Computed values

r2SCAN+rVV10 predicts that a (001) slab of TaNi5 (space group Cmmm, No. 65) (non-spin-polarized) has a surface formation energy of 3.00 J/m2. DFT (r2SCAN) gives a (311) slab of rock-salt PbPo a surface formation energy of 0.28 J/m2. DFT (r2SCAN) predicts that the (010) surface of Mg8Hg8Zn16SeS31 (space group Cm) has a surface formation energy of 0.48 J/m2. DFT (r2SCAN) gives the (001) surface of HfZrRu2H6 (space group Amm2) a surface formation energy of 0.82 J/m2. r2SCAN+rVV10 gives the (111) surface of Au6InAl2 (space group C2/c) a surface formation energy of 1.06 J/m2. DFT (r2SCAN) predicts that a (121) slab of ordered AgMg1.875Hg0.125GaTe4 (space group I-4, No. 82) has a surface formation energy of 0.42 J/m2. DFT (r2SCAN) gives a (001) slab of CaYBiSe4 (space group Pnma, No. 62) a surface formation energy of 0.31 J/m2. DFT (r2SCAN) predicts that a (210) slab of Ca3PdN (space group Pm-3m, No. 221) has a surface formation energy of 0.84 J/m2. DFT (r2SCAN) gives a (010) slab of Cu9Al27As17NSe18 (space group Pmm2, No. 25) a surface formation energy of 0.73 J/m2. DFT (r2SCAN) predicts that the (11-1) surface of ZnZrNb2O8 (space group P2) has a surface formation energy of 0.95 J/m2. r2SCAN+rVV10 gives the (0001) surface of GaS (space group R3m) a surface formation energy of 0.13 J/m2. DFT (r2SCAN) predicts that a (011) slab of Sc2Ta3Ge4 (space group Pnma, No. 62) has a surface formation energy of 1.92 J/m2. DFT (r2SCAN) predicts that a (100) slab of Ag3Sn3Ge2P6 (space group I-43m, No. 217) (remark: perhaps lowered by a distortion) has a surface formation energy of 0.90 J/m2. DFT (r2SCAN) gives a (010) slab of ZnTiTa2O8 (space group P2, No. 3) (remark: may be polar) a surface formation energy of 1.34 J/m2. DFT (r2SCAN) gives a (100) slab of Hf15VO32 (space group Cm, No. 8) a surface formation energy of 1.26 J/m2. DFT (r2SCAN) predicts that a (100) slab of In3Se2S2 (space group C2/m, No. 12) has a surface formation energy of 0.16 J/m2.